DFT results

Q: What does DFT-r2SCAN give for a free-standing 2.95 nm thick (001) film of NbAs in I41md (20 atomic layers, unlike faces with the top one Nb-terminated, with 8.3 H atoms/nm² adsorbed in an ordered layer on the top face, 300 K, current along the less conductive in-plane <100> axis, by projection on atomic spheres) (remark: magnetic here, unlike the bulk, perhaps spuriously; its moments are unsure; functionals differ widely on its moments; not relaxed again in its lowest spin state; another spin state competes)?
A: The relative contribution of atomic layer 18 from the top (arsenic) to the ballistic conductance is 1.9 %, the relative contribution of atomic layer 19 from the top (niobium) to the ballistic conductance is 10.4 % and the relative contribution of atomic layer 20 from the top (arsenic) to the ballistic conductance is 9.6 %.

Q: What does RPBE//rev-vdW-DF2 give for the reaction Ti(N(CH3)2)3(Cp)* → Ti(cyclo[CCHCHCHCH])(N(CH3)2)3* + H* on Si-terminated C54-TiSi2(111) precovered with 8.8 Si per nm² (1.82 nm² cell) (remark: the search may have missed a lower arrangement of the layer; the barrier may be too low, as DFT didn't follow the whole path; the reactant is unbound in this method, so this means little)?
A: The intrinsic activation energy of the surface step, from the adsorbed reactant is 1.46 eV.

Task: estimate the RPBE on r2SCAN+rVV10 geometries result for a shorted capacitor of polar (Pca21) Hf0.5Zr0.5O2 (001) between O-ended RuO2(100) electrodes (8 cation planes thick, ordered alloy, rutile RuO2 strained to fit the film, abrupt single-domain model, polarization counted from cubic fluorite, with 1/2 N added for each outermost cation at its top interface) (remark: not checked against measurements; sensitive to spin; such voltages were far off in lab checks, mostly with the wrong sign).
Answer: (φ_n^top − φ_n^bottom)/e at zero displacement field 0.61 V

Task: estimate the DFT-PBEsol result for the step along [001] on the (110) surface of Ir in No. 225 (obtained from the unreconstructed stepped (320) surface with single-layer steps and 6.8 Å terraces) (remark: rough, as it depends on the slab's thickness; such dipoles came out smaller than the few measured ones).
Answer: step dipole moment per repeat unit (positive when it reduces the work function) 0.008 D

Q: What does optB88-vdW//rev-vdW-DF2 give for the reaction Ti(CH3)2Cp2* → Ti(CH3)2(Cp)* + (Cp)* on Si-terminated TiSi(210) (axes b < c < a) (remark: this method puts whole depositions too far uphill)?
A: The Δ_rE for separately adsorbed species is -1.07 eV.

Q: What does r2SCAN with half a core hole give for an O atom (neighbours Ga at 1.95 Å (which has 5 O), Zn at 1.97 Å (4 O), In at 2.17 Å (6 O), In at 2.43 Å (6 O)) in a-In–Ga–Zn–O with cation ratio In:Ga:Zn = 3:1:2 (no defects, quench #2, broadening = 1 eV, energy calibrated to expt. ZnO peak) (remark: such values missed their lab check; a learned potential made the glass)?
A: The O K-edge absorption threshold (taken at a cross-section of 0.25 Mb) is 531.93 eV, the O K-edge XAS intensity-weighted average energy (IWAE, 528–548 eV) is 538.52 eV, the location of the 1st of 3 maxima in the O K-edge absorption cross-section is 536.9 eV, the energy of the 2nd of 3 maxima in the oxygen K-edge X-ray absorption spectrum is 539.7 eV and the hν at O K-edge XAS peak 3 of 3 is 544.2 eV.

Q: What does DFT-r2SCAN give for a Ta atom (bonded to 5 N at 2.18 to 2.34 Å; 1.9 Å from the defect's centre; 4.4 Å into the electrode from the electrode's other outer plane) at an N vacancy (4.4 Å into the electrode from the electrode's outer plane) in a stack of TaN(001)–amorphous SiO2–TaN(001) junction with O added at an areal density of 4.0 nm⁻² (remark: one small model of the interface)?
A: The ground-state Bader charge of Ta is 1.39 e.

Task: estimate the DFT-HSE06 result for interstitial H at the interfaces of Si3N4 on both polar surfaces of Al0.25Ga0.75N (in Si3N4 (amorphous), d = 0.1 Å from interface 2 with Al0.25Ga0.75N(000-1), N face, bonded to 1 N and to 1 Si in charge states +1 and -1, respectively) (remark: one site in one model; the H stays a proton, with its electrons on the stack's own atoms; this method missed its lab check).
Answer: A_iso(29Si) of the atom with the highest spin population, q = 0 -893.5 MHz